amorphous SiO2 with 4.1 OH per nm², MoO2Cl2 adsorbed on a full inhibitor layer of (3-aminopropyl)triethoxysilane (bound by APTES + H* → SiC7H18NO2* + C2H6O; 1.4 per nm²), less one molecule per cell,, 1.45 nm² cell, gas at 10 Pa by transition-state theory on HSE06-D3(BJ)//r2SCAN+rVV10 (remark: not checked against measurements; one patch of a glass that a learned potential made; the slab has a lower form; with estimated vibrations) -> log10 θeq of the intact molecule at 400 °C, neglecting reactions -5.0